Simulation summary

| Formula | Space group | System | Method | Remark | Result |
|---|---|---|---|---|---|
| tetragonal YCuBi₂ | P4/nmm, #129 | (100) slab, 9.0 Å film | DFT-LDA | doubtful: it includes the strain energy of another functional's geometry | specific surface energy 0.85 J/m^2 |
| tetragonal Mg₂La₃In | P4/mmm, #123 | (110) slab, 11.0 Å film | MS1 | - | computed electronic band gap 0.00 eV |